Computed values

A sheet of CoCl2 (+1.5% uniaxial strain along a shortest lattice vector) was studied in SevenNet-0 (machine-learned potential), where its lowest optical phonon at the zone centre (negative if imaginary) equals 138.2 cm⁻¹.

B2 CoFe (+2% biaxial strain parallel to (001), zero out-of-plane strain) was studied in SevenNet-l3i5 (machine-learned potential), where its lowest optical phonon at the zone centre (negative if imaginary) equals 157.2 cm⁻¹.

zirconium disulphide in Fm3̄m was studied in MACE-MPA-0 (machine-learned potential), where its lowest optical phonon at the zone centre (negative if imaginary) equals 167.7 cm⁻¹.

Y₂BiO₂ in I4/mmm was studied in PET-OMAD-S (machine-learned potential), where its lowest optical phonon at the zone centre (negative if imaginary) equals 59.28 cm⁻¹.

Within SevenNet-l3i5 (machine-learned potential), Ruddlesden–Popper Li₂SrTa₂O₇ in I4/mmm ((001) in-plane biaxial strain of +2.4%) is found to have a lowest optical phonon at the zone centre (negative if imaginary) of -91.57 cm⁻¹.

Within Stillinger-Weber (force field), Hg4STe3 in Pmm2 is found to have a lowest optical phonon at the zone centre (negative if imaginary) of 40.18 cm⁻¹.

YInP2 in P4/mmm was studied in DFT-PBEsol, where its lowest optical phonon at the zone centre (negative if imaginary) equals 31.30 cm⁻¹.

Within Tersoff (force field), ordered Ge₀.₁Si₀.₉ in I4̄ is found to have a lowest optical phonon at the zone centre (negative if imaginary) of 191.4 cm⁻¹.

ordered Hf₀.₁₂₅Zr₀.₈₇₅N in I4/mmm was studied in PET-OMat-S (machine-learned potential), where its lowest optical phonon at the zone centre (negative if imaginary) equals 120.3 cm⁻¹.

Ge₂SnN₄ in P2₁/m was studied in MACE-MPA-0 (machine-learned potential), where its lowest optical phonon at the zone centre (negative if imaginary) equals 78.11 cm⁻¹.

gallium monosulfide in R3̄m ((0001) in-plane biaxial strain of +1.2%) was studied in SevenNet-0+D3(BJ) (machine-learned potential), where its lowest optical phonon at the zone centre (negative if imaginary) equals 49.14 cm⁻¹.

Within EAM (force field), hcp Fe in P63/mmc (-1.5% uniaxial strain along [11-20]) is found to have a lowest optical phonon at the zone centre (negative if imaginary) of 77.77 cm⁻¹.

Within PET-OMAD-S (machine-learned potential), Sc₂AlN₃ in Immm (applied [001]–[100] shear of +4.5%) is found to have a lowest optical phonon at the zone centre (negative if imaginary) of 123.8 cm⁻¹.

Cd₃Se₂Te in Cmc2₁ (under uniaxial strain of -3.6% in the [100] direction, other dimensions fixed) was studied in PET-OMAD-S+D3(BJ) (machine-learned potential), where its lowest optical phonon at the zone centre (negative if imaginary) equals 20.86 cm⁻¹.

Within DFT-PBEsol, MgZn₂O₃ in Imm2 is found to have a lowest optical phonon at the zone centre (negative if imaginary) of 115.2 cm⁻¹, a mean electronic relative permittivity of 4.163 and a long-wavelength refractive index (mean over directions) of 2.040.

PdPtNi2 in P2/m was studied in SevenNet-0 (machine-learned potential), where its lowest optical phonon at the zone centre (negative if imaginary) equals 46.65 cm⁻¹.

AlCu in R3̄m was studied in DFT (LDA), where its lowest optical phonon at the zone centre (negative if imaginary) equals 185.8 cm⁻¹.

Within PET-MAD-S 1.6 (machine-learned potential), Na₈Li₃InPb₄ in P6̄m2 is found to have a lowest optical phonon at the zone centre (negative if imaginary) of -33.10 cm⁻¹.

Within DFT-PBEsol, InGaNAs in R3m is found to have a lowest optical phonon at the zone centre (negative if imaginary) of 71.19 cm⁻¹.

Within MACE-MPA-0 (machine-learned potential), divanadium nitride in P4₂/mnm is found to have a lowest optical phonon at the zone centre (negative if imaginary) of 31.97 cm⁻¹.

lead zirconate titanate 50/50 in P4mm ((001) in-plane biaxial strain of +2.4%) was studied in DFT-PBEsol, where its lowest optical phonon at the zone centre (negative if imaginary) equals -159.4 cm⁻¹.

Within PBE+D3(BJ), ordered WS₀.₅Se₁.₅ in Pmn2₁ ((001) in-plane biaxial strain of -1.5%) is found to have a lowest optical phonon at the zone centre (negative if imaginary) of 27.50 cm⁻¹.

Within PET-MAD-S 1.6 (machine-learned potential), LaPtAl₃ in I4mm is found to have a lowest optical phonon at the zone centre (negative if imaginary) of 73.34 cm⁻¹.

CuPt-ordered In₀.₅Ga₀.₅Sb was studied in DFT (LDA), where its lowest optical phonon at the zone centre (negative if imaginary) equals 36.14 cm⁻¹.